Calculated properties

rubidium protactinium uranium oxide Rb4Pa3UO12 (space group Im-3m, no. 229) / DFT (r2SCAN) / depth of the other spin channel's band edge below the valence band maximum 1.59 eV / width of the fully spin-polarized energy window above the CBM 0.01 eV
FrReO4 (space group I41/a) / r²SCAN shifted to the HSE06 gap / n⊥c (λ = 589 nm) 1.80 / index of refraction along c at a wavelength of 589 nm 1.79
CaCu2Al10 intermetallic (space group Fmmm, no. 69) / DFT (r2SCAN) / electric field gradient Vzz at Ca 0.35 ×10²¹ V/m² / η of the EFG at Ca 0.90 / absolute value of the nuclear quadrupole coupling constant of calcium 0.340 MHz / highest nuclear quadrupole resonance frequency of calcium 0.067 MHz / electric field gradient Vzz at Cu -1.98 ×10²¹ V/m² / η of the EFG at Cu 0.49
RbAg4Br7 (space group Immm) / r²SCAN+rVV10 / spectral extent of optical hyperbolicity 0.35 eV / average interband ε₂ between 800 and 2500 nm 6.1
Na2NiSe2O8 (space group P-1, no. 2) / r²SCAN+U / average spin moment per Ni atom including induced moments 2 μ_B
strontium scandium molybdenum oxide Sr2ScMoO6 (space group C2/m, no. 12) / r²SCAN+U / bulk modulus B0 161 GPa
barium platinum tin silicide BaPtSn2Si (space group I4mm, no. 107) / DFT (r2SCAN) / average Bader volume of Ba 25.5 Å^3 / average Bader volume of Pt 27.5 Å^3 / average Bader volume of Sn 23.9 Å^3 / average Bader volume of Si 21.4 Å^3
TiNb2Te4 (space group C2/m) / DFT (r2SCAN) (remark: metallic, and in good metals electrons carry most of the heat) / B/G ratio 1.62 / speed of sound (longitudinal) 4.16 km/s / sound velocity vT (shear mode) 2.42 km/s / mean sound velocity vm 2.69 km/s / θD 275 K / minimal lattice thermal conductivity (k_min) 0.59 W/(m·K)
rubidium iron sulfide RbFeS2 (space group Immm, no. 71) / r²SCAN+rVV10 / Bader partial charge averaged over Rb sites 0.84 e / Bader partial charge averaged over Fe sites 1.08 e / Bader partial charge averaged over S sites -0.96 e
Ni3Cu intermetallic (space group I4/mmm, no. 139) / DFT (r2SCAN) (remark: metallic, and in good metals electrons carry most of the heat) / B/G ratio 2.34 / speed of sound (longitudinal) 5.89 km/s / sound velocity vT (shear mode) 3.07 km/s / mean sound velocity vm 3.44 km/s / θD 464 K / minimal lattice thermal conductivity (k_min) 1.4 W/(m·K)
C12H8CuN5S2 (space group P-1, no. 2) / r²SCAN+rVV10 / atomic volume 11.4 Å3/atom
LaYPdPt intermetallic (space group Amm2, no. 38) / DFT (r2SCAN) / Bader partial charge averaged over La sites 1.42 e / Bader partial charge averaged over Y sites 1.71 e / Bader partial charge averaged over Pd sites -1.36 e / Bader partial charge averaged over Pt sites -1.77 e